DFT results

We ran AM05 on Hg5Sn3 (space group P4/mmm) (remark: doubtful: it includes the strain energy of another functional's geometry) and found that its formation enthalpy is 0.03 eV per atom.
When AlCu2Pt2Ti3 (space group Pmm2, orthorhombic) is calculated with EAM (force field), the average volume per atom is 15.4 Å³ per atom.